## FeCo₃ (Pmmn, orthorhombic)
DFT (PBEsol) results
lattice parameter a: 3.950 Å
lattice constant b: 4.883 Å
unit-cell parameter c: 8.508 Å
mass density: 9.416 g/cm³
mean nearest-neighbour distance: 2.423 Å
minimum distance from Co to its nearest neighbors: 2.422 Å

## WCo4NiSi9 (R3m), -1.2% uniaxial strain along [1-100]
DFT (r2SCAN) results
lattice parameter a: 3.756 Å
unit-cell parameter c: 47.03 Å
mass density: 6.286 g/cm³
mean nearest-neighbour distance: 2.280 Å
minimum distance from Ni to its nearest neighbors: 2.319 Å
longest Ni–X distance (X = first-shell neighbor): 2.467 Å